Calculated properties

When weberite-type Na2Te2O7 (at 300 kelvin) is calculated with r²SCAN, the lattice contribution to the thermal conductivity is 2.9 W/mK, the κL (isotopically pure) is 2.9 W/mK, the lattice contribution to the thermal conductivity with 100 nm grains is 2.3 W/mK, the phonon thermal diffusivity is 1.1 mm²/s, the constant-volume volumetric heat capacity ρc_v is 2.54 MJ/(m³ K) and the specific-heat-weighted anharmonic phonon linewidth in percent of frequency is 3.4.